Calculated properties

crystal	space group	method	real dielectric function ε1(633 nm)	imaginary permittivity ε″ at 633 nm
ErPt2Si	Pnma	r2SCAN	7.1	21
CoMn2Si	I4/mmm	r2SCAN	6.7	21
Ba6Cd2In	Fmmm	r2SCAN	-6.6	9.2
Sr3Fe2PtO9	P-3m1	r²SCAN+U	5.0	5.8
Pd2Zn2Zr	C2/m	r2SCAN	-1.4	23
AlZn3Zr4	P4/mmm	r2SCAN	-1.1	19
Pd2AuZn5	I4/mmm	r2SCAN	-16	5.7
AlRu3Y2	P63/mmc	r2SCAN	-2.8	21